Simulation summary

- monoclinic KO<sub>3</sub>Ti (C2/m), on the lattice of KHfO3: vdW-DF-cx calculated smallest direct gap 1.707 eV
- tetragonal BiS<sub>4</sub>Ta (I4<sub>1</sub>/a): HSE06 hybrid DFT calculated smallest direct gap 1.719 eV
- rhombohedral AlIn<sub>2</sub>N<sub>4</sub>Sc (R-3m), +3.6% biaxial strain in the (0001) plane: DD-PBE0 calculated smallest direct gap 2.309 eV
- TlInCd2F4Cl2 (I4mm), at 2 GPa: DFT (PBEsol) calculated smallest direct gap 2.291 eV
- tetragonal Cs<sub>2</sub>Se<sub>4</sub>TlV (I-42m), -2.25% uniaxial strain along [110]: r2SCANh calculated smallest direct gap 2.507 eV, energy relative to the unstrained cell 0.145 meV/atom, uniaxial stress, positive in tension -0.056 GPa
- monoclinic AsBa<sub>4</sub>I<sub>5</sub> (C2/m), on the lattice of Pb4AsI5: DSH calculated smallest direct gap 2.467 eV
- trigonal BeHg<sub>3</sub>Te<sub>4</sub> (P3m1): SCAN0 calculated smallest direct gap 0.937 eV
- orthorhombic PtSe<sub>4</sub>Sn (Imma): DFT-LDA (remark: doubtful: the gap is so narrow that the bands may be crossed or inverted) calculated smallest direct gap 0.148 eV
- cubic Rb<sub>3</sub>SbSe<sub>4</sub> (I-43m): DD-r2SCANH calculated smallest direct gap 3.532 eV
- Ba4AsSe2Cl (P2/m): HSE06 hybrid DFT calculated smallest direct gap 1.198 eV
- LaBi2O4I (P4/mmm): r2SCAN meta-GGA calculated smallest direct gap 1.995 eV
- tetragonal BMg<sub>3</sub>N<sub>3</sub> (P4/mmm), -3% biaxial strain in the (001) plane: HSE06 hybrid DFT calculated smallest direct gap 1.806 eV